Simulation summary

[HSE06@PBE] wurtzite MgSe, -2.25% uniaxial strain along [1-100], other dimensions held: calculated minimum direct band gap = 3.696 eV [expt.: unstrained MgSe (zinc blende, F-43m): band gap = 4.05 eV (300 K)]